Simulation summary

With r2SCAN meta-GGA, we obtain for SbO(AsO4) (space group C2/c) (at 600 K) a third-order anharmonic force in classically sampled thermal configurations as a percent of the harmonic force of 21, a percentage contribution of four-phonon processes to the scattering of heat-carrying phonons of 26 and a tunnelling contribution as a percentage of thermal conductivity of 11.
Calculations on Ca5Sb3F (space group I4/mcm, no. 140) (at a temperature of 300 K) with r²SCAN+rVV10 yield an upper cut-off frequency enclosing 50% of the integrated spectral thermal conductivity κ(ω) of 43 cm^-1 and an upper cut-off frequency enclosing 90% of the integrated spectral thermal conductivity κ(ω) of 150 cm^-1.
Calculations on holes in the valence band of BaRh2Si9 (space group C2/c, no. 15) with r²SCAN + SOC (remark: The undoped crystal's own electrons and holes change the coefficient by 10 μV/K or more up to 10¹⁹ per cm³ at 300 K, up to 10²⁰ at 600 K and up to 10²⁰ at 900 K, and the second set's often at heavier doping and lower temperature too. Those values hang on the gap, and on giving electrons and holes the same relaxation time. HSE06 gives these bands a gap of 0.33 eV) yield a Seebeck coefficient at 300 K and a carrier concentration of 1e+18 cm⁻³ of 203 uV/K, a Seebeck coefficient at 300 K and a carrier concentration of 1e+19 cm⁻³ of 293 uV/K, a Seebeck coefficient at 300 K and a carrier concentration of 1e+20 cm⁻³ of 161 uV/K and a Seebeck coefficient at 300 K and a carrier concentration of 1e+21 cm⁻³ of 57 uV/K.
With r2SCAN meta-GGA, we obtain for LiPr2(CN2)2F3 (space group C2/c, no. 15) (at a temperature of 300 K) a median mean free path of heat-carrying phonons of 15 nm, a v_median of heat-carrying phonons of 3.0 km/s and a thermal-conductivity-weighted median phonon lifetime of 4.8 ps.
Calculations on SrGeV2O8 (space group C2/c, no. 15) (at a temperature of 300 K) with r2SCAN meta-GGA yield a third-order anharmonic force in classically sampled thermal configurations as a percent of the harmonic force of 14, a percentage contribution of four-phonon processes to the scattering of heat-carrying phonons of 8 and a tunnelling contribution as a percentage of thermal conductivity of 15.
With r2SCAN meta-GGA, we obtain for NbMoNi6 (space group Pmm2) an electron-phonon coupling strength of 0.26, a relative contribution of the three lowest phonon branches to λ of 19 %, a superconducting transition temperature of 0.00 K, a T_c (anisotropic) of 0.00 K, a γ (with electron-phonon mass enhancement) of 15 mJ/(K² mol of formula units) and a spin-summed density of states at the Fermi energy of 0.65 per eV per atom.
Calculations on ScPd6Sb (space group P4/mmm, no. 123) with PBEsol + SOC yield a ħω_max of 28 meV.
Calculations on AgCoF6 (space group P-1) (at 300 K) with r²SCAN+U+rVV10 yield a κ_L of 4.1 W/(m·K), a κ_L (isotopically pure) of 4.1 W/(m·K), a lattice thermal conductivity at a grain size of 100 nm of 3.3 W/(m·K), a phonon thermal diffusivity of 1.5 mm²/s, an isochoric heat capacity per unit volume of 2.76 MJ/(m³ K) and a heat-capacity-weighted mean anharmonic linewidth relative to frequency (%) of 3.4.
With r²SCAN+rVV10 and r²SCAN, we obtain for Ba2GeS5 (space group Cm, no. 8) a single-crystal elastic constant C44 of 10.2 GPa, a single-crystal elastic constant C55 of 11.6 GPa, a single-crystal elastic constant C66 of 14.0 GPa, a single-crystal elastic constant C15 of -2.3 GPa, a single-crystal elastic constant C25 of -1.5 GPa and a single-crystal elastic constant C35 of 10.1 GPa.
Calculations on ThRuSi3 (space group I4mm, no. 107) with PBEsol + SOC yield a resistivity ρ_a at T = 300 K of 33 μΩ-cm and a c-axis resistivity at 300 K of 26 μΩ-cm.
Calculations on RbSbB2O6 (space group Cc, no. 9) with r2SCAN meta-GGA (remark: signs depend on the cell's orientation) yield a purely electronic Pockels coefficient r11 of 0.17 pm/V, a purely electronic Pockels coefficient r23 of 0.31 pm/V, a purely electronic Pockels coefficient r13 of -0.14 pm/V, a purely electronic Pockels coefficient r31 of 0.00 pm/V, a purely electronic Pockels coefficient r42 of 0.30 pm/V and a purely electronic Pockels coefficient r51 of -0.15 pm/V.
With r2SCAN meta-GGA, we obtain for BaCO3 (space group R3m, no. 160) an energy above hull (E_hull) of 21 meV per atom, a cohesive energy (E_coh) of 6.06 eV per atom and a density of 4.38 g/cm³. In experiments on BaCO3 (witherite, Pnma), the density is 4.31 g/cm³ (listed as specific gravity).
Calculations on holes in the valence band of Ba2Bi2S5 (space group C2/m, no. 12) with r²SCAN + SOC (remark: The undoped crystal's own electrons and holes change the coefficient by 10 μV/K or more up to 10¹⁸ per cm³ at 900 K, and the second set's often at heavier doping and lower temperature too. Those values hang on the gap, and on giving electrons and holes the same relaxation time. r2SCAN usually makes a gap too narrow. HSE06 gives these bands a gap of 1.28 eV) yield a Seebeck coefficient at 300 K and a carrier concentration of 1e+18 cm⁻³ of 522 uV/K, a Seebeck coefficient at 300 K and a carrier concentration of 1e+19 cm⁻³ of 324 uV/K, a Seebeck coefficient at 300 K and a carrier concentration of 1e+20 cm⁻³ of 140 uV/K and a Seebeck coefficient at 300 K and a carrier concentration of 1e+21 cm⁻³ of 81 uV/K.
With r²SCAN+U, we obtain for garnet-type Mn3Fe2Ge3O12 (at a temperature of 300 K) a median mean free path of heat-carrying phonons of 1.8 nm, a v_median of heat-carrying phonons of 2.3 km/s and a thermal-conductivity-weighted median phonon lifetime of 0.76 ps.
Calculations on Ca2AlGeP (space group P21/m) (at 300 K) with r2SCAN meta-GGA yield a median mean free path of heat-carrying phonons of 17 nm, a v_median of heat-carrying phonons of 2.9 km/s and a thermal-conductivity-weighted median phonon lifetime of 5.3 ps.
With r²SCAN+U, we obtain for Co2B2O5 (space group P-1, no. 2) a phonon contribution to the Helmholtz free energy (T = 50 K) of 98 meV per atom, a phonon contribution to the Helmholtz free energy (T = 100 K) of 97 meV per atom, a phonon contribution to the Helmholtz free energy (T = 200 K) of 91 meV per atom, a phonon contribution to the Helmholtz free energy (T = 298 K) of 78 meV per atom, a phonon contribution to the Helmholtz free energy (T = 600 K) of 8 meV per atom and a phonon contribution to the Helmholtz free energy (T = 1000 K) of -135 meV per atom.
Calculations on BiScS3 (space group R3c) (at 300 K) with r2SCAN meta-GGA yield a median mean free path of heat-carrying phonons of 53 nm, a v_median of heat-carrying phonons of 1.9 km/s and a thermal-conductivity-weighted median phonon lifetime of 22 ps.
With r2SCAN meta-GGA, we obtain for Hg3BeS4 (space group I-42m, no. 121) (remark: signs depend on the cell's orientation) a purely electronic Pockels coefficient r41 of 3.44 pm/V and a purely electronic Pockels coefficient r63 of 3.31 pm/V.
With r²SCAN+rVV10, we obtain for LaYIn2Se4 (space group P2/m, no. 10) a phonon contribution to the Helmholtz free energy (T = 50 K) of 17 meV per atom, a phonon contribution to the Helmholtz free energy (T = 100 K) of 9 meV per atom, a phonon contribution to the Helmholtz free energy (T = 200 K) of -21 meV per atom, a phonon contribution to the Helmholtz free energy (T = 298 K) of -63 meV per atom, a phonon contribution to the Helmholtz free energy (T = 600 K) of -238 meV per atom and a phonon contribution to the Helmholtz free energy (T = 1000 K) of -528 meV per atom.
With r2SCAN meta-GGA, we obtain for CdZnSeS (space group R3m, no. 160) an electron polaron coupling constant α of 0.483, an E_b (electron polaron) of 16 meV, an electron polaron effective mass of 0.15 m₀, a Fröhlich polaron coupling constant for holes of 1.07, a binding energy E_pol of a hole polaron of 35 meV and a polaron-renormalised hole mass of 0.90 m₀.
Calculations on Ba2(Se2O5)(SeO3) (space group P-1, no. 2) with r2SCAN meta-GGA (remark: has imaginary modes; without LO-TO splitting) yield a highest-frequency Γ mode without LO–TO splitting of 866 cm^-1.
With r2SCAN meta-GGA, we obtain for TiRhSn (space group Cm, no. 8) (at a temperature of 600 K) a third-order anharmonic force in classically sampled thermal configurations as a percent of the harmonic force of 21, a percentage contribution of four-phonon processes to the scattering of heat-carrying phonons of 7 and a tunnelling contribution as a percentage of thermal conductivity of 3.
Calculations on Ga4SbAs3 (space group P-43m, no. 215) with r²SCAN+rVV10 yield a gravimetric heat capacity (T = 300 K) of 0.300 J/g·K.
With r²SCAN+rVV10, we obtain for BaIn2Te2S2 (space group Cccm, no. 66) (at a temperature of 600 K) a median mean free path of heat-carrying phonons of 10 nm, a v_median of heat-carrying phonons of 1.6 km/s and a thermal-conductivity-weighted median phonon lifetime of 6.1 ps.
Calculations on Na3InCl6 (space group P-31c, no. 163) with r²SCAN+rVV10 yield a 1D u_rms(Na) at 0 K of 0.075 angstrom, a 1D u_rms(In) at 0 K of 0.044 angstrom and a 1D u_rms(Cl) at 0 K of 0.065 angstrom.
Calculations on negative charge carriers (e⁻) in Cd2UO5 (space group C2/c, no. 15) with r²SCAN + SOC (remark: The electrons are so heavy that they may hop rather than move in bands, which the calculation assumes) yield a Seebeck coefficient at 600 K and a carrier concentration of 1e+18 cm⁻³ of -816 uV/K, a Seebeck coefficient at 600 K and a carrier concentration of 1e+19 cm⁻³ of -618 uV/K, a Seebeck coefficient at 600 K and a carrier concentration of 1e+20 cm⁻³ of -419 uV/K and a Seebeck coefficient at 600 K and a carrier concentration of 1e+21 cm⁻³ of -216 uV/K.
Calculations on C2H12N6O8S2Zn (space group I-42d, no. 122) with r²SCAN+rVV10 (remark: has imaginary modes; without LO-TO splitting) yield a highest-frequency Γ mode without LO–TO splitting of 3656 cm^-1.
Calculations on Li2GeF6 (space group P321) with r2SCAN meta-GGA yield a wavenumber of the most intense infrared band of 597 cm^-1, an integrated intensity of the strongest infrared absorption band of 441 km/mol, a sum of IR intensities of 2459 km/mol and a highest polar LO phonon frequency of 683 cm^-1.
Calculations on Li2MgBr4 (space group Cmmm, no. 65) with r2SCAN meta-GGA yield a highest polar LO phonon frequency of 343 cm^-1.
With r2SCAN meta-GGA, we obtain for Zn4BeS5 (space group I-4m2, no. 119) an average second-order on-site IFC of Zn atoms of 119 N/m, an average second-order on-site IFC of Be atoms of 105 N/m and an average second-order on-site IFC of S atoms of 164 N/m.
Calculations on Be(OH)2 (space group P212121) with r2SCAN meta-GGA yield a largest longitudinal piezoelectric stress constant of 0.41 C/m2, a maximum d_33 over all directions of 4.6 pC/N, a largest shear piezoelectric strain coefficient of 13.2 pC/N, a hydrostatic piezoelectric strain coefficient (magnitude) of 0.0 pC/N, a maximum longitudinal piezoelectric voltage coefficient of 105 mV m/N and a maximum k_t² of 3.1 %.
Calculations on holes in the valence band of MgZr2O5 (space group Cmcm, no. 63) with HSE06 + SOC yield a Seebeck coefficient at 300 K and a carrier concentration of 1e+18 cm⁻³ of 668 uV/K, a Seebeck coefficient at 300 K and a carrier concentration of 1e+19 cm⁻³ of 470 uV/K, a Seebeck coefficient at 300 K and a carrier concentration of 1e+20 cm⁻³ of 275 uV/K and a Seebeck coefficient at 300 K and a carrier concentration of 1e+21 cm⁻³ of 109 uV/K.